DFT results

Crystal, Case, Functional, Remark, "Effective activation Gibbs energy at 25 °C (maximum rise above the lowest preceding minimum, reactants included) [kJ/mol]", Decadic logarithm of the Eyring–Polanyi rate per bond in s⁻¹ at 25 °C with etchant at 1 mol dm⁻³
Hf–O bond cleavage by F⁻ in the hafnium silicate cluster model HfF3-OSi(OH)3 in aqueous solution, "3 further explicit waters, etchant at 1 mol/L, a path on which the metal first binds the new group", LC-ωPBE-D3(BJ)/SMD//B3LYP-D4, "this method missed its lab check; the metal has fewer neighbors than in many solids, so may react far more easily than its film; the metal may hold too few waters; ωB97M-V's barriers on metals are below measured ones; forms with a further bridge, which can be much lower, were left out", 55.1, 3.1